At the PBE+D3(BJ) level, neutral hydrogen in an interstitial position in trigonal Hf3SSe5 (space group P3m1, no. 156) (36-atom simulation cell) (remark: doubtful: the moment doesn't fit the electron count, so bands are partly filled on this k-mesh) shows a net spin magnetic moment per cell of 0.730 Bohr magnetons and a highest spin magnetic moment among all atomic sites of 0.060 Bohr magnetons.
At the r2SCAN+rVV10 level, lead incorporated on the gallium sublattice in beta-gallium nitride (1 out of 27) shows a calculated maximum bandgap in the neighbourhood of the Fermi energy of 1.629 eV and a calculated energy separation between the highest filled and lowest empty states of 0.000 eV. In the lab, undoped GaN (zincblende, F-43m) shows a band gap of 3.28 eV.
At the PBEsol level, sulfur incorporated on the chlorine sublattice (4-fold site) in tetragonal Sc2PCl3 (space group P4/mmm, no. 123) (doped with 16.7% sulfur) shows a lattice constant a of 5.171 Å, a unit-cell edge length c of 4.933 Å, a mean dopant–neighbour distance over the 4 closest atoms of 2.511 Å and a per-atom volume change ΔV/V0 of 0.194 %.
According to SevenNet-l3i5 (machine-learned potential), monoclinic Ga2InP2As (space group Cm, no. 8) has a VRH shear modulus G of 35.39 GPa, a Hill-averaged Young's modulus of 88.96 GPa, an isotropic Poisson ratio (VRH) of 0.257, an empirically estimated Vickers hardness of 5.344 GPa, a polycrystalline longitudinal sound velocity of 4.851 km s⁻¹ and a vt (polycrystal) of 2.775 km s⁻¹.
At the PBEsol level, the (001) surface plane of epsilon-FeSi-type nickel monosilicide (slab thickness = 4.5 Å) shows a density of states within about 0.2 eV of the Fermi energy of 0.407 states/eV per atom.
According to PBEsol, SnHf2SiO8 (space group P-1) has a hole effective mass (harmonic mean over directions) of 2.041 m_e and a mixing energy relative to SnSi3O8 and SnHf3O8 in the C2/m structure of 58.94 meV per atom.
At the PBEsol level, the (11-20) surface plane of hexagonal aluminum monoxycarbide (space group P-6m2, no. 187) (slab thickness = 6.9 Å) shows a surface energy σ of 1.31 J/m^2.
At the PBEsol level, gold incorporated on the nickel sublattice in trigonal Al3Ni2Co (space group P-3m1, no. 164) (doped with 8.33% gold) shows a lattice constant a of 4.055 Å, a unit-cell edge length c of 4.980 Å, a mean dopant–neighbour distance over the 8 closest atoms of 2.591 Å and a per-atom volume change ΔV/V0 of 1.974 %.
According to PBEsol, the (100) surface plane of orthorhombic VTaO5 (space group Pmn21, no. 31) (slab thickness = 7.5 Å) has a VBM depth below vacuum of 7.02 eV.
According to LDA, the (11-20) surface of 2H-AgCoO2 (space group P63/mmc) (7.1 Å film) has a work function φ of 4.71 eV.
At the PET-OMat-S (machine-learned potential) level, the (110) surface plane of orthorhombic ordered In0.5Al0.5As0.5Sb0.5 (space group P2221, no. 17) (slab thickness = 13.1 Å) shows a surface energy σ of 0.43 J/m^2.
According to HSE06@PBE, a sheet of Mg2H2O3 (space group P-3m1) (1 layer) has a VBM depth below vacuum of 5.11 eV.
According to PET-OMat-S (machine-learned potential), the (11-20) surface plane of trigonal ordered Sn0.5Si0.5C (space group P3m1, no. 156) (slab thickness = 5.0 Å) has a surface energy σ of 1.73 J/m^2.
At the r²SCAN level, the (11-20) surface of AgAuIn2O4 (space group P-6m2) (6.6 Å film) shows a CBM depth below vacuum of 4.52 eV.
At the r²SCAN level, a neutral In vacancy in ScZnInO4 (space group R3m) (28-atom cell) shows a mean outward NN displacement Δr around the defect of 0.276 Å and a max. displacement of host atoms of 0.379 Å.
At the PBEsol level, monoclinic ordered Mg0.25Zn0.75GeTe3 (space group Pm, no. 6) shows a mean atomic volume of 28.0 Å3/atom.
At the r²SCAN level, the (010) surface of Mg2SnS3 (space group Immm) (11.0 Å film) shows a VBM depth below vacuum of 4.60 eV.
According to PBEsol, antimony incorporated on the sulfur sublattice in tetragonal LiRbS (space group P4/nmm, no. 129) (1 out of 8) has an energy of substitution of 3.45 eV.
At the r²SCAN level, the (110) surface plane of tetragonal AgZn2Sr (space group P4/mmm, no. 123) (slab thickness = 4.9 Å) shows a density of states within about 0.2 eV of the Fermi energy of 0.478 states/eV per atom.
According to PBE, tellurium incorporated on the selenium sublattice (next to 4 Mg and 2 Zn) in tetragonal ordered Mg0.5Zn0.5Se (space group P4/mmm, no. 123) (1 out of 16) has a density of states within about 0.4 eV of the Fermi energy of 0.119 states/eV per atom.
At the GFN1-xTB (tight binding) level, rhombohedral ordered Ga0.5Al0.5P (space group R3m, no. 160) shows a C44 of 33.32 GPa.
According to GLLB-SC, a film with its surfaces parallel to the (010) planes of cadmium stannate (t ≈ 10 Å, outermost Cd atoms replaced with Ge) has a calculated minimum direct band gap of 3.173 eV.
At the PET-OMAD-S (machine-learned potential) level, rhombohedral ordered Na0.5Li0.5Cl (space group R-3m, no. 166) shows a mean atomic volume of 19.1 Å3/atom.
According to r²SCAN, rhombohedral ZnGeSn2O6 (space group R3, no. 146) has a CBM effective mass of 1.10 m_e.